Computed values

## K2GaH5 (#123)
PBEsol+D3(BJ) results
formation enthalpy: -0.17 eV atom⁻¹

## VTaP2 (#44)
HSE06 results
D(E) averaged from about 0.2 eV below to about 0.2 eV above EF: 0.146 states/eV per atom

## MnFeB2 (#38), (001) biaxial strain, ε = +1.5%
PBEsol+DMFT results
largest long-lived d-shell local moment in the paramagnetic state: 1.617 Bohr magnetons
largest instantaneous d-electron local moment: 2.420 Bohr magnetons

## MgYAuGa (#216)
HSE06 results
formation enthalpy: -0.67 eV atom⁻¹

## CdSnSe2 (#123), at the lattice parameters of CdPbSe2
r2SCAN results
D(E) averaged from about 0.2 eV below to about 0.2 eV above EF: 0.163 states/eV per atom
Fermi velocity averaged over the Fermi surface: 7.324 10⁵ m/s

## HfZr2VN4 (#187)
PET-MAD-S 1.6 (machine-learned potential) results
formation enthalpy: -1.69 eV atom⁻¹

## InAl2NP2 (#119), +2.25% shear deformation between [100] and [001]
r2SCAN results
calculated band gap: 0.68 eV

## CaCdGa3 (F222)
LDA results
calculated band gap: 0.00 eV

## RuRh4Co5 (#123)
r2SCAN results
theoretical density: 10.32 g/cm³
average nearest-neighbor distance ⟨dNN⟩: 2.557 Å
a-axis length: 2.962 Å
unit-cell parameter c: 14.81 Å
average first-shell bond length around the Co site: 2.656 Å

## CsCdTlCl6 (#149), (0001) biaxial strain, ε = -0.75%
rev-vdW-DF2 results
calculated band gap: 2.18 eV

## Ta2W3IrAl2 (P4mm)
PBEsol results
lowest zone-center optical phonon frequency (negative if imaginary): 60.59 cm⁻¹

## FrAgCu2Se2 (#12), (010) biaxial strain, ε = +1%
r2SCAN+D3(BJ) results
calculated band gap: 1.78 eV

## Au5In (#12)
WC results
calculated band gap: 0.00 eV

## YPt2Cu (P4/mmm)
r2SCAN results
ρλ figure of merit for basal-plane transport: 30.27 10⁻¹⁶ Ω m²
ρ0 × λ (∥ c): 23.73 10⁻¹⁶ Ω m²

## IrRhCuSi (#216)
HSE06 results
bulk modulus B0: 270 GPa

## Cd8S6SeTe (#160), under uniaxial strain of +1% in the [0001] direction
PBEsol results
remark: without LO-TO splitting
ω_max(Γ): 289 cm⁻¹